Computed values

When the reaction Ir(EtCp)(cod)* → Ir(cod)* + (EtCp)* on Ir(111) precovered with 5.6 CO per nm² (1.61 nm² cell, cod: 1,5-cyclooctadiene) is calculated with harmonic transition-state theory on RPBE//rev-vdW-DF2 (remark: the barrier may be too high, as the path starts above the reactants' lowest state; DFT didn't follow the whole path; may be too fast, as any rise to the separated fragments isn't counted; the reactant is unbound in this method, so this means little), the 200 °C forward rate constant, log10(k/s⁻¹) is -7.0, the 300 °C forward rate constant, log10(k/s⁻¹) is -3.6 and the 400 °C forward rate constant, log10(k/s⁻¹) is -1.3.
When a ferroelectric o-phase (Pca21) ZrO2 (001) layer between two grounded Ta (110) contacts (monodomain film of 8 cation layers, body-centered cubic tantalum strained to match it, abrupt interfaces, cubic fluorite as the nonpolar reference) is calculated with TASK on r2SCAN+rVV10 geometries (remark: not checked against measurements), the out-of-plane electric field in the film (negative when opposite to the polarization) is 3.0 MV/cm.
We ran rev-vdW-DF2//r2SCAN+rVV10 on the ligand transfer F* + SiHCl(CH3)2 → H* + SiFCl(CH3)2, which hands H to a top Hf atom (originally bonded to 6 F) on amorphous HfF4 (1.39 nm² cell) (remark: not checked against measurements; one site of one small amorphous model) and found that its adsorption energy of the reactant in the initial state, negative when bound is -0.69 eV, its ΔE_r from isolated reactants to desorbed products is 0.90 eV, its reaction energy with products still adsorbed, relative to the separated reactants is 0.33 eV and its desorption energy (E_des) of the gas-phase product is 0.57 eV.
When the etch step HCl(g) → Cl (on 1 Al) + H (on 1 OH) (HCl splitting its H-Cl bond, starting over Al and O) on alpha-Al2O3(1-102) bearing 4.1 terminal OH/nm² and 4.1 bridging OH/nm² (1.22 nm² slab model) is calculated with rev-vdW-DF2//r2SCAN+rVV10 (remark: not checked against measurements), the reaction energy from separated reactants to product is -1.47 eV and the ΔE_min of the same dissociation, separated reactants → lowest product found, any bonding is -1.66 eV.
When 1L-NbOCl2 in the NbOI2-type phase (ε_xx = ε_yy = -2%, geometry optimized from a polar structure) is calculated with r2SCAN+rVV10 (remark: not checked against measurements; it has no polar well), the Nb–O bond length for Nb in 6-fold coordination is 1.90 Å, the min. Nb-Cl bond length (Nb CN 6) is 2.44 Å and the longest Nb–Cl bond distance at the 6-coordinate Nb site is 2.52 Å.
We ran ωB97M-V//ωB97X-D3(BJ) on gaseous Co(SiCl3)Cl (remark: a ground state's spin is unsure) and found that its ground-state spin multiplicity (2S+1) is 4.
We ran r²SCAN on SrF2 (Fm-3m) (fluorite-type structure, in shear on (111) along [11-2], other stresses relaxed) (remark: past the first instability in r2SCAN; on a coarse k-mesh that may miss the band edges) and found that its E_g at the highest stress reached with r2SCAN is 6.11 eV.
We ran rev-vdW-DF2 on the reaction Al(CH3CH(CH2)CH3)3* → Al(CH3CH(CH2)CH3)2* + CH3CH(CH2)CH3* on Al/Sc-terminated Al3Sc(111) precovered with 2.0 acac per nm² (2.03 nm² cell, acac: acetylacetonate) (remark: the layer rearranges into a higher form than its reference, and a lower one may exist) and found that its stretched Al-C bond length in the TS geometry (bond breaking) is 2.63 Å, its transition-state imaginary-mode wavenumber with immobile slab atoms, sign dropped is 118 1/cm, its net Bader charge of the adsorbate at the transition state is -0.86 e and its ZPE(TS) − ZPE(reactant state) is -0.02 eV.
We ran binary-encounter-Bethe (BEB) theory on G0W0 levels//ωB97X-D3(BJ) on gaseous YOCl (name: chlorooxoyttrium) (remark: not checked against measurements) and found that its k_iz (Maxwellian, T_e = 2 eV) is 4.9e-16 m³/s, its k_iz (Maxwellian, T_e = 3 eV) is 3.6e-15 m³/s, its k_iz (Maxwellian, T_e = 5 eV) is 2e-14 m³/s and its k_iz (Maxwellian, T_e = 10 eV) is 9e-14 m³/s.
We ran ωB97M(2) with measured sublimation enthalpies and rev-vdW-DF2's formation energy of the solid on the reaction MoH2Cp2(g) + 2 SiH4(g) → MoSi2(s) + 10/3 CH3CCH(g) + 10/3 H2(g) (remark: the same calculation in ωB97M-V missed its lab check) and found that its ΔH(298 K) of reaction is 2.14 eV.
When the (Ti_{In}–Si_{In}) defect complex in cubic indium(III) oxide (charge +2, on the In site with 6 O at 2.13 to 2.23 Å, atom: Si with 4 O at 1.68 to 1.69 Å, part of the defect) is calculated with PBEsol ΔSCF on r2SCAN geometries (remark: such values missed their lab check; the frozen core may make Si's shifts 10 to 20% too large), the Si 2p XPS chemical shift vs. Si on the In site (q = +1) is -0.19 eV.
We ran RPBE//r2SCAN+rVV10 on the reaction AlCl3(g) → AlCl2* + Cl* (dissociative adsorption) at the two atoms of one dimer (bare Si and bare Si) on otherwise H-terminated 3C-SiC(001)-(2×1) surface (lateral cell area of 1.52 nm²) (remark: not checked against measurements) and found that its reaction energy relative to the separated reactants is -1.74 eV.
We ran r2SCAN on HSE06 geometries on Co on Hf's site in HfZrO4 (Pc) (polar orthorhombic phase, Hf and Zr in alternate (001) planes, charge -2, spin 3/2, about C1 symmetry, nucleus: O with 2 Zr at 2.11 to 2.21 Å, 1 Co at 2.14 Å and 1 Hf at 2.19 Å, 2.14 Å from the atom with the most spin) and found that its nuclear quadrupole coupling constant of ¹⁷O is -0.77 MHz and its spin density integrated over the atom's Voronoi cell is 0.036 electrons.
We ran transition-state theory on HSE06-D3(BJ)//r2SCAN+rVV10 with a CCSD(T) cluster correction on the etch step (*O)3SiF + HF(g) + iPrOH(g) → (*O)2SiF2 + *OH + CH3(CH(CH3)(OH))(g) (HF breaking the Si-O back bond, with iPrOH as the proton's relay) on a-SiO2 surface with OH coverage of 4.1 nm⁻² (Si site with initial bond lengths Si-F 1.58 Å and Si-O 1.60, 1.61, 1.63 Å, breaking the 1.61 Å bond, 1.45 nm² cell) (remark: r2SCAN+rVV10 missed its lab check on barriers; a higher saddle may lie on the way; one patch of a glass that a learned potential made; one site of one small amorphous model; the reference surface relaxed to a lower form; the surface is metastable, as it has a lower form) and found that its log10 of the elementary-step rate constant in s⁻¹ from the adsorbed state at T = 25 °C is -8.8, its log10 of the elementary-step rate constant in s⁻¹ from the adsorbed state at T = 250 °C is 0.2 and its log10 of the elementary-step rate constant in s⁻¹ from the adsorbed state at T = 600 °C is 4.9.
When the removal of one surface atom as AlI2(g) on Al(100) surface carrying 9.4 adsorbed iodine atoms per nm², with no termination before adsorption (A = 1.27 nm² per surface cell) is calculated with rev-vdW-DF2//r2SCAN+rVV10 (remark: not checked against measurements; a rebuilt layer, which a real surface needn't reach; an upper bound), the minimum removal energy over the sites sampled, any ligands coming from the surface is 2.27 eV.
We ran PBEsol ΔSCF on HSE06 geometries on a Ge atom (bonded to 3 Si at 2.34 to 2.38 Å and 1 Ge at 2.42 Å; 2.4 Å from the defect's centre; 4.8 Å into the Si0.75Ge0.25 from the interface) at a Si vacancy (charge -1; spin moment 1 μB; 3.4 Å into the Si0.75Ge0.25 from the interface) in a stack of SiO2/strained-Si0.75Ge0.25(001) (in-plane lattice constant of Si) (remark: atoms' shifts narrowly missed their lab check; one small model of the interface; the alloy is an ordered stand-in; the mean of any spin-split line; atoms move off their sites; a bond of the stack has broken; the defect has rebonded away from its first site) and found that its ΔE_B(Ge 2p) with respect to the mean E_B inside the Si0.75Ge0.25 without the defect is -0.43 eV.